compound & symmetry & system & functional & remark & result \\
\hline
a free-standing (011) film of 8 cation layers cut from polar orthorhombic (Pca21) HfO2 & - & polar axis c, with 3 × (O replaced by NH) on each face per 37 Å² cell & r2SCAN on r2SCAN+rVV10 geometries & not checked against measurements; includes the effect of the field from its faces' net charge & excess energy normalised to surface area, averaged over both sides, taking the crystal and free NH$_3$ and H$_2$O at 0 K as zero 3.174 J/m^2; relative energy (references: monoclinic P21/c bulk, free NH$_3$ and free H$_2$O, 0 K) 981.3 meV per cation \\
3-atom Co cluster on bare β-Mo$_2$N(001) & - & minimum-energy configuration found, non-reacted with the surface & r2SCAN+rVV10 & this method missed its lab check; rests on an intact structure that is metastable against reacting with the surface; the slab's magnetism may be an artefact; its magnetic state differs between methods; the reference is hcp Co, though this method puts fcc lower & formation energy per metal atom (reference: bulk metal) 0.90 eV \\
pristine Pt(111) & - & reaction [C6H7N]* + Ru(tmm)(CO)3 → [C6H7N]Ru(tmm)(CO)2* + CO (Ru(tmm)(CO)3 = tricarbonyl(trimethylenemethane)ruthenium) at a full inhibitor layer of aniline (bound by aniline → aniline*; 1.8 per nm²), 1.67 nm² slab cell, gas phase at 10 Pa & transition-state theory on optB88-vdW//r2SCAN+rVV10 & not checked against measurements; a spectator ligand has slipped on or left its metal; an unconfirmed saddle; the product can fall back, so it assumes a further step that takes 1 s; the separated products may be too high; with estimated vibrations & log10 of the site-normalized net reaction rate in s⁻¹ at 150 °C, with competing channels neglected -0.3; log10 of the site-normalized net reaction rate in s⁻¹ at 250 °C, with competing channels neglected -0.3; log10 of the site-normalized net reaction rate in s⁻¹ at 350 °C, with competing channels neglected -1.0 \\
NiAl (nickel monoaluminide) & Pm$\bar{3}$m & [011]-oriented step edge on the aluminum-terminated (100) face, stoichiometric step of single-layer height, not reconstructed, (2 $\bar{1}$ 1) vicinal model, terrace width = 4.0 Å, energetically preferred edge termination (PBEsol, midpoint chemical potentials), lowest edge coordination number 6 at Al & RPBE on rescaled PBEsol geometries & rough, as it depends on the slab's thickness; such dipoles came out smaller than the few measured ones & dipole moment per step-edge period μ$_{step}$ (positive for a work function decrease) -0.035 D \\
isolated neutral Mg–Br atom pair & - & lowest-energy electronic solution found, classical scattering integral over the repulsive part of the pair potential, energy as E$_{CM}$ & scalar-relativistic ωB97M-V & not checked against measurements; the basis may hold a barely bound electron too tightly & elastic momentum-transfer cross section Q$_m$ at 300 eV 1.88 Å²; elastic momentum-transfer cross section Q$_m$ at 1000 eV 0.932 Å²; elastic momentum-transfer cross section Q$_m$ at 3000 eV 0.423 Å² \\
pristine W(110) & - & full inhibitor layer of butanoic acid (bound by nPrCOOH → C4H7O* + O* + ½ H2), A = 1.48 nm², θ = 4.0 molecules nm⁻² & r2SCAN+rVV10 & the first product reacted further & electronic work function (eWF) 3.93 eV \\
Al$_3$Sc (scandium trialuminide) & Pm$\bar{3}$m & Al self-interstitial & RPBE & the same calculation in r2SCAN missed its lab check on diffusion in compounds; no saddle was resolved above the path's highest minimum; the saddle point is unconfirmed & migration energy 0.05 eV; diffusion activation energy Q, E$_f$ + E$_m$, stoichiometric composition at 300 °C 2.88 eV \\
surface reaction Ta(C$_2$H$_5$)Br$_4$_ads + H_ads → TaBr$_4$_ads + C$_2$H$_6$_ads on Al-terminated Al$_3$Ta(110) & - & - & harmonic transition-state theory on optB88-vdW//rev-vdW-DF2 & the same calculation in rev-vdW-DF2 missed its lab check on barriers & base-10 logarithm of the per-site reverse rate constant in s⁻¹ at 300 °C and unit coverages -5.0 \\
SeF$_3$ + F channel of gas-phase SeF$_4$ dissociation & - & - & r2SCAN-D4//ωB97X-D3(BJ) & not checked against measurements & bond dissociation energy (BDE) at 0 K 3.87 eV \\
CHCO adsorbate on Rh(211) & - & - & r2SCAN+rVV10//rev-vdW-DF2 & the same calculation in rev-vdW-DF2 missed its lab check; the slab's lower magnetic state isn't used & formation energy referenced to gas-phase CH$_4$, H$_2$O and H$_2$ 2.02 eV \\
amorphous Al$_2$O$_3$ with 7.2 OH per 100 Å² of surface & - & reaction AcOH → OAc* + H* (by O-H scission; AcOH = acetic acid), 1.11 nm² slab cell, gas phase at 10 Pa & transition-state theory on HSE06-D3(BJ)//r2SCAN+rVV10 & r2SCAN+rVV10 missed its lab check on sticking probabilities; includes a surface proton's move; one patch of a glass that a learned potential made; the product can fall back, so it assumes a further step that takes 1 s; the slab has a lower form & log10 of the site-normalized net reaction rate in s⁻¹ at 150 °C, with competing channels neglected 0.1; log10 of the site-normalized net reaction rate in s⁻¹ at 250 °C, with competing channels neglected -0.6; log10 of the site-normalized net reaction rate in s⁻¹ at 350 °C, with competing channels neglected -2.5; log10 of the site-normalized net reaction rate in s⁻¹ at 450 °C, with competing channels neglected -4.0 \\
Si$_{40}$O$_{40}$N$_{18}$C$_{10}$H$_{14}$ model of amorphous SiOCN with 11 at.% hydrogen & - & reaction Si-O + HF → Si-F + H-O of one molecule with one Si-O bond, one typical site, d(Si–O) = 1.66 Å, ∠Si–O–Si = 120°, attacked Si coordination 2 O + 1 N + 1 C, leaving O coordination 2 Si & PBE0-D3(BJ) on r2SCAN+rVV10 geometries & barely checked against measurements; the glass is a bond-switching model; probably about 0.2 eV too low, to judge by coupled cluster on molecules; the attacked bond doesn't fully break & energy of the transition state with respect to the separated reactants (free molecule and glass) 1.38 eV; E$_{act}$ with respect to the molecule's most favorable state next to the bond 1.80 eV \\
Si(001)-2×1 surface without adsorbates & - & band of the Si-H stretch of SiH bonded to C and two Si (one mode per cell) at the reacting site after the step SiH4(g) → SiH3* + H* (at the two atoms of one dimer (bare Si and bare C)), simulation cell of 2.4 nm² & rev-vdW-DF2 & not checked against measurements; the product may have lower forms & surface-normal component of the infrared intensity per cell 12 km/mol \\
dried amorphous SiO2, with strained, exposed Si and 1.4 free OH per nm² & - & C atom (bonded to 3 H and Si; C-Si 1.84 Å) of intact adsorbed SiMe3(OEt), coverage 0.69 per nm² & HSE06 ΔSCF on r2SCAN+rVV10 geometries & its lab check passed, but had no case like this; one small patch, and a learned potential made the glass; the surface is metastable, as it has a lower form & C 1s core ionization energy (relative to the vacuum level of the surface with no adsorbate, calibrated using one experimental peak) 289.94 eV \\
Ir (iridium) & Fm$\bar{3}$m & freestanding 0.95 nm (110) film, 7 atomic layers thick, [001] transport direction, T = 300 K & DFT (r2SCAN) & not checked against measurements & ballistic conductance per unit width G/W 16.7 G₀/nm; specific ballistic conductance G$_b$/A 1.36 ×10¹⁵ S/m²; ballistic conductance per unit area normalised by its bulk value 0.671; conductivity ratio σ/σ$_{bulk}$ assuming equal, constant relaxation times 0.351 \\
reaction TiF* → Ti* + F* on Si-terminated C54-TiSi2(111) precovered with 8.8 Si per nm² & - & A = 1.36 nm² & optB88-vdW//rev-vdW-DF2 & this method puts whole depositions too far uphill & ΔE of reaction with adsorbates at infinite separation 0.75 eV \\
isolated neutral Fe–Pt atom pair & - & lowest state found, impact parameter b = 0, vs. E$_{cm}$ & scalar-relativistic CCSD(T) & not checked against measurements; lacks spin-orbit coupling, which matters here & distance of closest approach at 30 eV 1.324 angstrom; distance of closest approach at 100 eV 1.077 angstrom \\
CHCCHC adsorbate on Ru(10$\bar{1}$1) & - & - & optB88-vdW//rev-vdW-DF2 & the same calculation in rev-vdW-DF2 missed its lab check & E$_f$ (vs. CH$_4$(g), H$_2$(g)) 3.48 eV \\
HfZrO$_4$ (HZO) & Pc & N interstitial, polar orthorhombic phase, Hf and Zr in alternate (001) planes, charge 0, spin 1/2, about C1 symmetry, nucleus: Zr with 7 O at 2.02 to 2.25 Å and 1 N at 2.89 Å, 2.89 Å from the atom with the most spin & DD-PBE0 on HSE06 geometries & the isotropic part is numerically unsure by about 3 MHz; the isotropic part lacks core polarization & isotropic component of the ⁹¹Zr hyperfine tensor -6.30 MHz \\
amorphous In-Zn-O with In:Zn = 2:1 & - & O atom (bonded to 2 In and 1 Zn at 1.87 to 2.17 Å), undefected host, quenched structure no. 1 & HSE06 on r2SCAN geometries & such values missed their lab check; a learned potential made the glass & electric quadrupole coupling constant C_Q of the O-17 nucleus 5.48 MHz \\
aqueous cleavage of the Si-C bond of Si(OH)3-CH2Cl (a cluster model of a low-k film, as made or after a plasma) by water & - & 3 additional explicit water molecules, pure water, associative mechanism & ωB97M-V/SMD//B3LYP-D4 & this method missed its lab check; the change with temperature is unreliable & ΔG‡ at 80 °C (maximum rise in G from the reactants or any prior minimum) 180.9 kJ/mol; log10 of the pseudo-first-order Eyring rate constant per bond in s⁻¹ at 80 °C in pure water -13.9; ΔG‡ at 160 °C (maximum rise in G from the reactants or any prior minimum) 195.8 kJ/mol; log10 of the pseudo-first-order Eyring rate constant per bond in s⁻¹ at 160 °C in pure water -10.7 \\
Al(CH3CH(CH2)CH3)3Cl* + RhCl2* → Al(CH3CH(CH2)CH3)2Cl* + Rh(CH3CH(CH2)CH3)Cl2* on the Al/Rh-terminated RhAl(110) surface & - & - & r2SCAN+rVV10//rev-vdW-DF2 & this method puts whole depositions too far uphill; an adsorbate has partly split & ΔE of reaction with adsorbates at infinite separation -0.86 eV \\
gas-phase reaction PH2(tBu) → P(tBu) + H2 & - & - & ωB97M-V//PBE0-D3(BJ) & not checked against measurements & ΔH(298 K) of reaction 236.5 kJ/mol; free energy change ΔG for the reaction at 298 K, 1 bar 201 kJ/mol; free energy change ΔG for the reaction at 500 K, 1 bar 175 kJ/mol; free energy change ΔG for the reaction at 700 K, 1 bar 150 kJ/mol \\
SiO$_2$/4H-SiC (polar faces) & - & added C atom (bonded to 1 C at 1.42 Å and 3 Si at 1.80 to 1.94 Å; 3.1 Å into the 4H-SiC from the interface at the Si face (0001) of 4H-SiC) at interstitial C (charge -1; spin moment 1 μB; 3.1 Å into the 4H-SiC from the interface at the Si face (0001) of 4H-SiC) in a stack & PBEsol ΔSCF on HSE06 geometries & atoms' shifts narrowly missed their lab check; one small model of the interface & initial-state (IS) core-level shift ΔE$_{IS}$ of C 1s, with the mean binding energy inside defect-free 4H-SiC taken as zero -0.95 eV; screening contribution to the C 1s binding-energy shift, referenced to the average peak position inside the 4H-SiC without the defect -0.09 eV \\
Cl loss from SiClI$_2$* to give SiI$_2$* and Cl* on the Si-terminated (210) facet of TiSi (axis convention b < c < a) & - & - & RPBE//rev-vdW-DF2 & not checked against measurements; a bond is so stretched that an adsorbate may be little more than its pieces & ΔE of reaction with adsorbates at infinite separation -0.06 eV \\
rutile TiO2 with 2 Al for Ti and 1 O vacancy in 16 formula units & - & lowest arrangement found, (100) film at 0% biaxial strain, space group Fmm2, the ideal rutile cell's axes & PBEsol on r2SCAN+rVV10 geometries & this method missed its lab check; functionals give different space groups & high-frequency dielectric constant along a 6.22; clamped-ion permittivity along the b axis 6.22; clamped-ion dielectric constant in the c direction 7.68 \\
Se-doped InAs (F-43m, 2.8×10²⁰ cm⁻³, 1.56% of As sites substituted) & - & ordered neutral dopants, lattice constants fixed at pristine r2SCAN+rVV10 values & DFT (r2SCAN) & not checked against measurements & spin-orbit-induced change in the band-filling energy E$_F$ − E$_c$ of the undoped host at equivalent rigid-band electron doping -0.001 eV \\
formation of [Au(HSO$_4$)(OH)(H$_2$O)$_2$]⁺ and H$_2$O from [Au(H$_2$O)$_4$]³⁺ and SO$_4$²⁻ in aqueous solution & - & ligand, in any protonation state: sulfate & LC-ωPBE-D3(BJ)/SMD//B3LYP-D4 with no outer waters & the same calculation in ωB97M-V/SMD missed its lab check; the method's mean absolute error on like measurements is 8.8 log units & log10 K$_{assoc}$ at T = 25 °C 28.5 \\
rocksalt-structured AlN with 8.33% of its cation sites taken by Mg and 8.33% by Zr & - & zero stress, one Al$_{40}$Mg$_4$Zr$_4$N$_{48}$ special quasirandom structure (SQS) & r2SCAN+rVV10 & - & cell volume per cation 17.54 Å3 \\
beta-silicon nitride & P6$_3$/m & P-on-Si substitution, 1E20 defects/cc, defect charge +1, free-carrier scattering off & HSE06 (partly with r2SCAN force constants) + T-matrix and Boltzmann transport & the same calculation in r2SCAN missed its lab check on dopants that give free carriers; the defect's scattering is probably a little low; this method makes the pure crystal's conductivity far too high & average phonon-defect scattering rate at 2 THz due to force-constant changes only 0.032 ns⁻¹; average phonon-defect scattering rate at 3 THz due to force-constant changes only 0.40 ns⁻¹; average phonon-defect scattering rate at 4 THz due to force-constant changes only 0.67 ns⁻¹; average phonon-defect scattering rate at 6 THz due to force-constant changes only 3.8 ns⁻¹; average phonon-defect scattering rate at 8 THz due to force-constant changes only 13 ns⁻¹; average phonon-defect scattering rate at 12 THz due to force-constant changes only 26 ns⁻¹ \\
bare TiC(100) & - & (dimethylamino)trimethylsilane adsorbed, 1.21 nm² cell & r2SCAN+rVV10 & - & minimum N(molecule)–Ti(surface) distance 2.55 angstrom; maximum adsorption-induced Si–N bond stretching in the molecule 4 %; net molecular charge in the adsorbed state (Bader partitioning) -0.07 e \\
Pd1 Y1 & Cmcm & relaxed using the r2SCAN functional, a the shortest axis and b the longest & HSE06 + Boltzmann transport with a constant mean free path & the same calculation in r2SCAN missed its lab check; the mean Hall coefficient's sign depends on the scattering that is assumed; so anisotropic that a polycrystal's value can lie far from the mean & low-field ordinary Hall constant at 295 K for a field applied along the a direction (positive if hole-like) -0.217 ×10⁻¹⁰ m³/C; ordinary R$_H$ at 295 K (H ∥ b, low-field limit, negative if electron-like) 0.391 ×10⁻¹⁰ m³/C; R$_H$ (ordinary, B → 0, B ∥ c, T = 295 K, negative if electron-like) 0.423 ×10⁻¹⁰ m³/C; ordinary R$_H$ at 295 K (low-field limit, directional average, negative if electron-like) 0.199 ×10⁻¹⁰ m³/C \\